| Compound | System | Method | Remark | Result |
|---|---|---|---|---|
| hydroxylated monoclinic HfO2(-111), with 2.3 terminal OH and 2.3 bridging OH per nm² | reaction O-H* + MoO2Cl2 → O-MoO2Cl* + HCl at a full inhibitor layer of (dimethylamino)trimethylsilane (bound by SiMe3(NMe2) + H* → SiC3H9* + C2H7N; 3.1 per nm²), less one molecule per cell,, 1.31 nm² cell, gas at 10 Pa | transition-state theory on r2SCAN+rVV10 | not checked against measurements; a lower path may exist; from a constrained structure, not a true saddle; the reference layer relaxed to a lower form; the top may be a constrained point on the way into the layer; with estimated vibrations | Arrhenius activation energy of the reaction from the adsorbed state (400 °C) 1.94 eV; log10 of the prefactor of the reaction from the adsorbed state in s⁻¹ (400 °C) 12.8; log10 of the rate constant of the reaction from the adsorbed state in s⁻¹ (400 °C) -1.7; log10 of the reverse rate constant in s⁻¹ (400 °C) 4.8; log10 of the reaction probability per collision (400 °C) -4.3 |
| bare TiN(100) | H2 adsorbed on a full inhibitor layer of butyltrihydroxysilane (bound by Si(nBu)(OH)3 → SiC4H11O3* + ½ H2; 5.6 per nm²), 1.78 nm² cell | r2SCAN+rVV10 | - | shortest distance from the molecule's H to the surface's H 2.63 Å; net Bader charge of the adsorbed molecule 0.00 e |